Simulation summary

1. Cl2MnO2Sn2 (C2/m, #12): HSE06 (remark: not the ground state) electron effective mass 0.42 electron masses
2. B20 FeSi, Sc at the Fe position, 1-in-32 replacement: r2SCAN+rVV10 (remark: doubtful: the moment doesn't fit the electron count, so bands are partly filled on this k-mesh) calculated gap between filled and empty levels 0.000 eV
3. C3W2 (Imm2, #44): vdW-DF2 (remark: doubtful: it includes the strain energy of another functional's geometry) formation energy 0.71 eV per atom
4. B2Ta (P-3m1, #164), Mg at the Ta position, 1-in-18 replacement: optB88-vdW density of states within about 0.4 eV of the Fermi level 0.306 states/eV per atom
5. rock-salt LuSe: vdW-DF-cx calculated band gap 0.00 eV
6. NiWP2 (P63/mmc), (10-10) surface, 8.6 Å film: HSE06 work function 5.09 eV
7. GeSb2Te4 (R3m, #160), Fe at the Sb position (site 2 of 2), 1-in-8 replacement: r2SCAN+rVV10 lattice constant a 4.184 Å, lattice constant c 42.40 Å, mean distance from the doped site to its 6 nearest neighbours 2.854 Å, change in volume per atom -2.916 %
8. MoRh2Zn (P4/mmm): PBEsol formation energy -0.32 eV per atom
9. AgLaOSe (P4/nmm, #129), (100) surface, film thickness 10.2 Å: TASK electron affinity 1.54 eV
10. GaGePt (F-43m, #216), (110) surface, film thickness 10.5 Å: WC (remark: doubtful: it includes the strain energy of another functional's geometry) surface energy 1.11 J/m²
11. AlCr (Imma, #74), (110) surface, film thickness 6.1 Å: TASK (remark: doubtful) density of states within about 0.2 eV of the Fermi level 0.462 states/eV per atom, spin polarisation near the Fermi level 4.99 %, largest spin moment on one atom 3.880 μB
12. IrMnTi4 (P4/mmm, #123): HSE06 magnetic moment 0.06 μB per atom